Formula; Space group; Case; Method; Volume [Å³/atom]
Nb5VN3; Cm; (001) plane strained biaxially by +0.75%; PET-MAD-S 1.6 (machine-learned potential); 13.1